First-principles data

SnS2 (tin(IV) sulfide), two-dimensional (2D) nanosheet
functional: rSCAN
VBM depth below vacuum: 7.2 eV

YMoN3 (P21/m), (110) surface, 8.9 Å film
functional: DFT (LDA)
VBM depth below vacuum: 5.8 eV

Cs2RbMnO4(100) slab (Imm2, no. 44), 12.5-Å-thick slab
functional: r2SCAN+rVV10
VBM depth below vacuum: 3.0 eV

Ca2MgO3(010) slab (Immm, no. 71), 11.6-Å-thick slab
functional: hybrid DFT (HSE06)
VBM depth below vacuum: 5.1 eV

MgCd2Se3(10-10) slab (P-3m1, no. 164), 6.8-Å-thick slab
functional: DFT (LDA)
VBM depth below vacuum: 4.9 eV

CoAlF6 (R-3), (10-10) surface, 7.2 Å film
functional: hybrid DFT (HSE06)
VBM depth below vacuum: 10.7 eV

Sr2CuCrO3S(100) slab (P4/nmm, no. 129), 5.8-Å-thick slab
functional: hybrid DFT (HSE06)
VBM depth below vacuum: 3.8 eV

GdS2 (gadolinium disulfide) (P21/c, no. 14), (001) surface, 15.5-Å-thick slab
functional: DFT-PBEsol
VBM depth below vacuum: 4.9 eV

ordered In0.875Ga0.125Se (R3m, no. 160), two-dimensional (2D) nanosheet, 1-layer slab
functional: rev-vdW-DF2
remark: doubtful
VBM depth below vacuum: 6.1 eV

VTeI (P21/m, no. 11), two-dimensional (2D) nanosheet, 2 layers thick
functional: r2SCAN+D3(BJ)
VBM depth below vacuum: 5.3 eV

BeCdSe2 (Pmc21), (010) surface, 7.0 Å film
functional: r2SCAN+D3(BJ)
VBM depth below vacuum: 5.7 eV

KNaGe2As2 (P3m1), (11-20) surface, 3.8 Å film
functional: PBEsol+D3(BJ)
VBM depth below vacuum: 3.2 eV

stannite Ag2CdGeSe4(100) slab (I-42m, no. 121), 11.7-Å-thick slab
functional: DFT (r2SCAN)
VBM depth below vacuum: 6.1 eV

CdC4N2H4Cl2(100) slab (C2/m, no. 12), 11.5-Å-thick slab
functional: r2SCAN+SOC
VBM depth below vacuum: 6.7 eV

BaMgGe(110) slab (P213, no. 198), 10.2-Å-thick slab
functional: DFT-PBEsol
VBM depth below vacuum: 2.6 eV

FrLuSe2(11-20) slab (R-3m, no. 166), 10.3-Å-thick slab
functional: hybrid DFT (HSE06)
VBM depth below vacuum: 4.4 eV

TlMnSbI6(11-20) slab (P312, no. 149), 3.8-Å-thick slab
functional: HISS
VBM depth below vacuum: 6.6 eV

In2AlN3(100) slab (I-4m2, no. 119), 5.1-Å-thick slab
functional: DFT-PBEsol
VBM depth below vacuum: 5.1 eV

InGeTe (R-3m, no. 166), two-dimensional (2D) nanosheet, 2 layers thick
functional: HSE06+D3(BJ)
VBM depth below vacuum: 5.2 eV

InGaPSb (Pmm2), (100) surface, 10.5 Å film
functional: sX-LDA
VBM depth below vacuum: 4.8 eV

CaSn2Se3 (C2/m), (010) surface, 19.0 Å film
functional: HISS
VBM depth below vacuum: 5.2 eV

ordered W0.5Mo0.5STe (Pm, no. 6), two-dimensional (2D) nanosheet, 2 layers thick
functional: hybrid DFT (HSE06)
remark: doubtful
VBM depth below vacuum: 6.2 eV

K2NaNbSe4, thin film exposing the (100) face, slab thickness of about 12 Å, surface indexed in the ordered cell
functional: TM
VBM depth below vacuum: 5.6 eV

Sn4Ge4Se5Te3 (Pm), sheet, 1 layer
functional: DFT (LDA)
remark: doubtful
VBM depth below vacuum: 4.4 eV

Ca2GeP2(100) slab (Cmc21, no. 36), 7.6-Å-thick slab
functional: WC
VBM depth below vacuum: 2.9 eV

Sn2GeS2Se4 (C2/m, no. 12), two-dimensional (2D) nanosheet, 2 layers thick
functional: HSE06+D3
VBM depth below vacuum: 6.5 eV

K2HgTe2(010) slab (C2/m, no. 12), 10.6-Å-thick slab
functional: hybrid DFT (HSE06)
VBM depth below vacuum: 5.1 eV

SrMgSi(100) slab (Pnma, no. 62), 7.7-Å-thick slab
functional: DFT (LDA)
VBM depth below vacuum: 3.5 eV

LaS2 (Pnma), (100) surface, 8.0 Å film
functional: hybrid DFT (HSE06)
VBM depth below vacuum: 6.5 eV

In3B2PAs4(100) slab (Imm2, no. 44), 3.8-Å-thick slab
functional: mBEEF
VBM depth below vacuum: 4.5 eV

CuAlSe2 (copper aluminium diselenide) (P42/m, no. 84), (101) surface, 4.2-Å-thick slab
functional: PBEsol+D3(BJ)
VBM depth below vacuum: 5.2 eV

Mg3Hf2TiN6, thin film exposing the (100) face, slab thickness of about 13 Å, surface indexed in the ordered cell
functional: MS0
VBM depth below vacuum: 4.0 eV